Calculated properties

Q: What does the learned potential PET-MAD, at its own relaxed structure and not DFT's give for SrRh3Sb2 in P6/mmm?
A: The volume V after geometry optimisation with a machine-learned force field is 20.52 Å^3/atom, the E_f (MLIP energies, MLIP-relaxed geometries) is -0.641 eV per atom and the ΔE_MLIP vs. competing phases (all phases MLIP-relaxed) is 21 meV per atom.

Task: estimate the r²SCAN result for hexagonal Zn3Ni3Hf3H2 in P-62m, No. 189.
Answer: shear modulus 60 GPa and Young's modulus E 161 GPa

Task: estimate the r²SCAN result for tetragonal Al4ZnNi2Hf in I4/mmm, No. 139.
Answer: shear modulus 87 GPa and Young's modulus E 214 GPa

Task: estimate the r²SCAN result for monoclinic Sn2La3Si in C2/c, No. 15 (remark: the magnetic order is undecided).
Answer: maximum local magnetic moment 0.06 Bohr magnetons, magnetization 0.02 T, magnitude of the spin polarisation P at the Fermi energy 17 % and lowest energy among non-FM spin configurations, referenced to FM 0.0 meV per magnetic atom

Q: What does r2SCAN+U give for orthorhombic TiK3Cl3F3 in Cmm2, No. 35?
A: The ρ_calc is 2.42 g/cc and the energy relative to the most stable decomposition products is 59 meV per atom.

Task: estimate the HSE06 result for Ac2Mg3N4 in P-3m1.
Answer: calculated Eg 1.82 eV

Q: What does r²SCAN give for monoclinic ReCaSiO5 in C2/c, No. 15?
A: The atomic volume is 12.0 Å^3/atom.

Q: What does r2SCAN+U give for monoclinic NbFeLaNaO6 in P21, No. 4?
A: The calculated Eg is 2.69 eV.